Calculated properties

tetragonal Tl4PuO5 (No. 87) / r²SCAN+U / unsigned on-site spin magnetic moment (Pu, w/ SOC) 1.87 Bohr magnetons
hexagonal BaGdZn3GaO7 (No. 186) / r2SCAN / V_zz at the Ba nucleus -2.10 ×10²¹ V/m² / η_Q(Ba) 0.00 / magnitude of the Ba quadrupole coupling constant 12.0 MHz / highest nuclear quadrupole resonance frequency of barium 6.00 MHz / V_zz at the Gd nucleus -0.63 ×10²¹ V/m² / η_Q(Gd) 0.00
monoclinic Ca3Rh3Ge8 (No. 12) / r2SCAN / ε′(633 nm) -0.92 / imaginary part of the relative permittivity at 633 nm 22
cubic Ca6Sb2ON (No. 225) / r2SCAN / 2p orbital population per N atom (occupied states) 4.9 / centroid of the occupied N 2p PDOS (E_F = 0) -3.54 eV